When the C-vacancy pair (CAl–VO) in alpha-Al2O3 is calculated with HSE06 (remark: C_Al–v_O(+3) may not be converged; C_Al–v_O can rearrange into a lower defect), the metastable ε(3+/2+) − Ev is 3.55 eV and the metastable Ec − ε(3+/2+) is 4.55 eV.